tetragonal ZnIn$_2$SnP$_4$ (space group I$\bar{4}$2m) by r²SCAN+rVV10 -> lattice thermal conductivity along the a axis at room temperature from the Boltzmann transport equation with r2SCAN 39.51 W m⁻¹ K⁻¹, component of the lattice thermal conductivity tensor along b at room temperature (DFT-r2SCAN, BTE) 39.51 W m⁻¹ K⁻¹, lattice thermal conductivity along the c axis at room temperature (BTE, r2SCAN) 39.77 W m⁻¹ K⁻¹, phonon mean free path at which the normalized cumulative κ$_L$ reaches 0.5 (BTE with r2SCAN, T = 300 K) 459.4 nm, mean κ$_{lat}$ at room temperature with no phonon–isotope scattering (r2SCAN phonon BTE) 42.15 W m⁻¹ K⁻¹, r2SCAN BTE 4ph share of heat-carrying phonon scattering at room temperature 21.3 %
tetragonal Ag$_2$AlBSe$_4$ (space group I$\bar{4}$) by r²SCAN -> lattice thermal conductivity along the a axis at room temperature from the Boltzmann transport equation with r2SCAN 0.79 W m⁻¹ K⁻¹, component of the lattice thermal conductivity tensor along b at room temperature (DFT-r2SCAN, BTE) 0.79 W m⁻¹ K⁻¹, lattice thermal conductivity along the c axis at room temperature (BTE, r2SCAN) 0.59 W m⁻¹ K⁻¹, phonon mean free path at which the normalized cumulative κ$_L$ reaches 0.5 (BTE with r2SCAN, T = 300 K) 4.1 nm, mean κ$_{lat}$ at room temperature with no phonon–isotope scattering (r2SCAN phonon BTE) 0.73 W m⁻¹ K⁻¹, r2SCAN BTE 4ph share of heat-carrying phonon scattering at room temperature 26.5 %
monoclinic lutetium oxyfluoride by r²SCAN+rVV10 -> lattice thermal conductivity along the a axis at room temperature from the Boltzmann transport equation with r2SCAN 5.91 W m⁻¹ K⁻¹, component of the lattice thermal conductivity tensor along b at room temperature (DFT-r2SCAN, BTE) 8.25 W m⁻¹ K⁻¹, lattice thermal conductivity along the c axis at room temperature (BTE, r2SCAN) 9.35 W m⁻¹ K⁻¹, phonon mean free path at which the normalized cumulative κ$_L$ reaches 0.5 (BTE with r2SCAN, T = 300 K) 29.4 nm, mean κ$_{lat}$ at room temperature with no phonon–isotope scattering (r2SCAN phonon BTE) 7.93 W m⁻¹ K⁻¹, r2SCAN BTE 4ph share of heat-carrying phonon scattering at room temperature 8.0 %
orthorhombic Sr$_2$SnO$_4$ (strontium orthostannate) (space group Imma) by r²SCAN -> lattice thermal conductivity along the a axis at room temperature from the Boltzmann transport equation with r2SCAN 5.63 W m⁻¹ K⁻¹, component of the lattice thermal conductivity tensor along b at room temperature (DFT-r2SCAN, BTE) 4.46 W m⁻¹ K⁻¹, lattice thermal conductivity along the c axis at room temperature (BTE, r2SCAN) 4.59 W m⁻¹ K⁻¹, phonon mean free path at which the normalized cumulative κ$_L$ reaches 0.5 (BTE with r2SCAN, T = 300 K) 62.5 nm, mean κ$_{lat}$ at room temperature with no phonon–isotope scattering (r2SCAN phonon BTE) 4.92 W m⁻¹ K⁻¹, r2SCAN BTE 4ph share of heat-carrying phonon scattering at room temperature 4.2 %